First-principles data

1. bare Ir(111) surface, S atom (bonded to C) of intact adsorbed COS, adsorbed at an areal density of 0.98/nm²: RPBE ΔSCF on r2SCAN+rVV10 geometries (remark: its lab check passed, but had no case like this; at best metastable, as a reacted form is lower) S 2p3/2 core-level binding energy (CLBE, Fermi-level reference, aligned to one measured peak) 161.93 eV
2. pristine Ru(0001), reaction [C4H10O3P]H* + Hf(NMe2)4 → [C4H10O3P]Hf(NMe2)3* + HNMe2 (Hf(NMe2)4 = tetrakis(dimethylamido)hafnium) at a full inhibitor layer of butylphosphonic acid (bound by BuPO3H2 → PC4H10O3* + ½ H2; 5.7 per nm²), at a gas pressure of 10 Pa, in a 1.57 nm² simulation cell: transition-state theory on rev-vdW-DF2//r2SCAN+rVV10 (remark: not checked against measurements; a lower path may exist; from a constrained structure, not a true saddle; the reference layer relaxed to a lower form; with estimated vibrations) kB T² d ln k/dT for the reaction from the adsorbed state at 250 °C 5.84 eV, log10[k(250 °C)/s⁻¹] for the adsorbed precursor state reacting -47.6, log10 of the reaction probability at 250 °C -61.4
3. Al(CH3)2Cl2(ads) + Ti(CH3)Cl2(ads) → Ti(CH3)2Cl2(ads) + Al(CH3)Cl2(ads) on Al-terminated γ-TiAl(110): harmonic transition-state theory on optB88-vdW//rev-vdW-DF2 (remark: the same calculation in rev-vdW-DF2 missed its lab check on barriers; only an estimate, as no saddle converged) common logarithm of the rate constant of the forward reaction in s⁻¹ per site, at 200 °C and unit coverages 3.2, common logarithm of the rate constant of the forward reaction in s⁻¹ per site, at 300 °C and unit coverages 4.6, common logarithm of the rate constant of the forward reaction in s⁻¹ per site, at 400 °C and unit coverages 5.6, log10 of the site-normalized backward rate constant in s⁻¹ at unit coverages, 300 °C 1.9
4. AlN (wurtzite), Mg content 16.7% and Hf content 16.7% of cation sites, (0001) layer biaxially strained by +1%, one quasi-random Al32Mg8Hf8N48 structure, one polar domain: r2SCAN+rVV10 electronic (clamped-ion) part of the piezoelectric coefficient e33 -0.38 C/m2, e33^int 3.10 C/m2, clamped-ion elastic stiffness constant c33 382 GPa
5. tetragonal polymorph of ZrO2 (P42/nmc) with 6.25% of its cation sites taken by Y and 6.25% by Nb, epitaxially strained to the (001) plane of the polar phase at 0% biaxial strain, in its own lowest-energy orientation, single Zr28Y2Nb2O64 SQS: r²SCAN (remark: not checked against measurements) mean high-frequency relative permittivity 5.04
6. amorphous indium gallium zinc oxide with an atomic ratio of In:Ga:Zn = 4:1:1, In atom (bonded to 5 O; 3.50 Å from the defect) at an O vacancy holding one H (charge +1; as H on metal; the missing O was bonded to 4 In; nearest metals In at 2.0 Å, In at 2.1 Å, In at 2.2 Å, In at 2.8 Å and In at 3.7 Å): LAK on r2SCAN geometries (remark: such values missed their lab check, which had only other elements; a learned potential made the glass) ¹¹⁵In quadrupolar coupling constant C_Q 155 MHz
7. amorphous Al2O3 with a surface OH density of 7.2 nm⁻², surface O atom (bonded to H and 2 Al; donating an H bond to O; 2.5 Å below the adsorbate-free surface's top heavy atom) beside intact adsorbed SiH2Cl2, adsorbed at an areal density of 0.90/nm²: HSE06 ΔSCF on r2SCAN+rVV10 geometries (remark: its lab check passed, but had no case like this; one small patch, and a learned potential made the glass; the surface is metastable, as it has a lower form; a bond of the surface opens) BE(O 1s) relative to E_vac of the surface prior to adsorption (single-line experimental calibration) 537.95 eV, oxygen 1s core-electron binding energy shift (ΔCEBE) from the same level in the substrate 1.96 eV
8. OH-terminated SiO2(101) (α-cristobalite, single silanols, 4.9 OH nm⁻²), etch step (*O)2ZrF2 + HF(g) + H2O(g) → (*O)ZrF3···*OH + H2O(g) (HF adding across the Zr-O back bond, with H2O as the proton's relay; once the site has reacted with 1 HF; Zr in place of the reacting Si atom; the site also has a dative bond to *OH), 1.63 nm² supercell: r2SCAN+rVV10 (remark: this method missed its lab check on barriers; a lower adsorbed state, with the proton already passed, may exist) energy barrier from the adsorbed reactants to the transition state 0.17 eV, overall energy barrier (largest increase from any state to a subsequent one, including desorption) 1.02 eV
9. β-Si3N4 (space group P63/m), Rh on Si's site, in its lowest form at each charge: DD-r2SCAN (remark: the supercell may bias an open shell's anisotropy; not checked against measurements) slope of the defect formation energy versus biaxial strain in the (001) plane (tensile positive) for charge state 0 -153 meV/%, strain sensitivity of the defect formation energy under [100] uniaxial tensile stress, signed minimum over orientations (q = 0) -165 meV/%, rate of change of the formation energy with uniaxial-stress tensile strain along [100], q = 0, highest value over orientations 21 meV/%
10. a-InGaZnO4 (cooling rate 3 K/ps), O atom (neighbours In at 2.16 Å (which has 6 O), In at 2.18 Å (6 O), In at 2.19 Å (6 O); 3.76 Å from the defect) at an O vacancy (charge 0; the missing O was bonded to 2 Ga and 1 Zn; nearest metals Zn at 1.4 Å, Ga at 1.6 Å, Ga at 2.6 Å, Ga at 3.2 Å and Zn at 3.5 Å): HSE06 ΔSCF on r2SCAN geometries (remark: not checked against measurements; a learned potential made the glass) O 1s core-level binding energy shift relative to the O average in the defect-free film -0.78 eV
11. 4H-silicon carbide (space group P6_3mc, no. 186), boron–hydrogen complex (B(C)–H(i)), 4H polytype, charge -1, spin 1/2, on the quasi-cubic site of C, about Cs symmetry, nucleus: Si with 1 H at 1.70 Å, 3 C at 1.87 to 1.89 Å and 1 B at 1.99 Å, 1.7 Å from the atom with the most spin: PBEsol on HSE06 geometries (remark: this charge is never the stable one) Voronoi spin population of the atom 0.041 electrons
12. isolated neutral Sc–Tc atom pair, lowest electronic state found, relative to the separated-atom limit: scalar-relativistic r2SCAN (remark: not checked against measurements) interatomic potential at 0.6 Å 889.3 eV, interatomic potential at 0.7 Å 522.4 eV, interatomic potential at 0.8 Å 300.1 eV
13. zinc-blende InP (space group F-43m), interstitial Al, charge +3, no free-carrier scattering: r2SCAN + T-matrix and Boltzmann transport (remark: this method missed its lab check on dopants that give free carriers; the defect's scattering is probably a little low) number density of defects degrading the 300 K lattice thermal conductivity by 10% 2.4e+18 per cm³, number density of defects degrading the 300 K lattice thermal conductivity by 50% 3.7e+19 per cm³
14. alpha-gallium nitride, nitrogen vacancy defect, overall spin moment 0 μB when the defect charge is +1, 1 μB when it is 0: HISS (remark: from an extrapolated curve; such barriers missed their lab check, and real ones can be far lower) classical barrier for electron capture at charge state +1 (configuration-coordinate diagram) 0.05 eV, Marcus barrier height for electron trapping at the defect with charge +1 0.05 eV, non-radiative hole-capture barrier by Marcus theory, starting from charge state 0 2.28 eV
15. bare Pt(111), reaction HfCpCl3 → HfCl3* + C5H5* (HfCpCl3 = trichloro(cyclopentadienyl)hafnium), 1.07 nm² cell: rev-vdW-DF2//r2SCAN+rVV10 (remark: not checked against measurements; its electronic state is in doubt) energy of the adsorbed products relative to the separated reactants -2.93 eV
16. aqueous oxidation of the Si-Si bond of SiH3-SiH3 (a cluster model of silicon) by peracetic acid, one-step oxidation, [etchant] = 1 M, 3 extra explicit H2O: ωB97M-V/C-PCM//B3LYP-D4 (remark: this method missed its lab check; the change with temperature is unreliable) common logarithm of the transition-state theory (TST) rate per bond per second in 1 molar etchant at 80 °C -8.3
17. polar Pca2₁ HfO2 with cation-site fractions of 3.12% Gd and 3.12% Nb, unstressed, one Hf30GdNbO64 special quasi-random structure, single-domain, long axis labelled 1, positive 3 along the polarization relative to the fluorite parent phase: r2SCAN+rVV10 (remark: not checked against measurements) piezoelectric coefficient e33 -1.45 C/m2, piezoelectric coefficient e31 -1.71 C/m2, piezoelectric coefficient e32 -1.51 C/m2, piezoelectric coefficient e15 -0.24 C/m2, piezoelectric coefficient e24 0.67 C/m2
18. clean cobalt (0001) surface, ordered monolayer of the phosphonic acid C12H27O3P (R-PO(OH)2 → RPO3* + H2, R = dodecyl), areal density 3.17 nm⁻², 1-molecule supercell: BEEF-vdW on rev-vdW-DF2 geometries (remark: not checked against measurements; uncertain by about 0.2 μB) change in spin moment of the ferromagnetic slab upon adsorption 0.2 μB per molecule
19. H-covered Ge(001)-2×1, reaction H* + H* → H2(g) (recombinative desorption) at the two atoms of one dimer (Ge-H and Ge-H), 2.56 nm² cell: transition-state theory on RPBE//r2SCAN+rVV10 (remark: r2SCAN+rVV10 missed its lab check on barriers) decadic logarithm of the kinetic constant for passing over the barrier, k in s⁻¹, at 300 °C -2.3, decadic logarithm of the kinetic constant for passing over the barrier, k in s⁻¹, at 400 °C 0.1, decadic logarithm of the kinetic constant for passing over the barrier, k in s⁻¹, at 500 °C 1.9
20. amorphous indium gallium zinc oxide with an atomic ratio of In:Ga:Zn = 1:3:2, O atom (bonded to 2 Ga and 1 Zn at 1.84 to 1.91 Å), defect-free, melt-quenched sample 3: r2SCAN with semicore states (remark: such values missed their lab check; a learned potential made the glass) ¹⁷O quadrupole coupling constant (C_Q) 5.69 MHz
21. cyclo[CCCHCHCH](ads) on Mo(110): optB88-vdW//rev-vdW-DF2 (remark: the same calculation in rev-vdW-DF2 missed its lab check) energy of formation from CH4(g) and H2(g) 4.18 eV
22. S at the coincidence interface of Ir(111) with Si-terminated 3C-SiC(111), substituting for Ir 3.4 Å from the interface plane, one solute atom per 0.77 nm², matched at 4:3 surface cells, rotated by 30°, SiC strained by 1.9% and 1.9%: r²SCAN (remark: not checked against measurements; an idealized interface, with no sites tried inside the SiC) solute segregation energy, referenced to a substitutional site in bulk Ir (negative values favour segregation) -0.13 eV
23. gaseous SiCp, name: (cyclopentadienyl)silicon: r2SCAN-D4//ωB97X-D3(BJ) (remark: not checked against measurements) IP_vert 6.05 eV, AIE 5.11 eV
24. isolated neutral Zr–Pd atom pair, lowest-lying state found, central collision (b = 0), energy in the centre-of-mass frame: scalar-relativistic PBE0 (remark: not checked against measurements) turning-point distance for a collision energy of 1000 eV 0.680 Å, turning-point distance for a collision energy of 3000 eV 0.4809 Å